Simulation summary

At the r2SCAN meta-GGA level, Rb2PuO5 [P4/mmm] shows a main component V_zz of the EFG tensor at Rb of 5.23 ×10²¹ V/m², a (V_xx − V_yy)/V_zz at the Rb site of 0.10, a Rb NQCC (absolute value) of 16.9 MHz and a maximum rubidium nuclear quadrupole resonance (NQR) frequency of 8.46 MHz.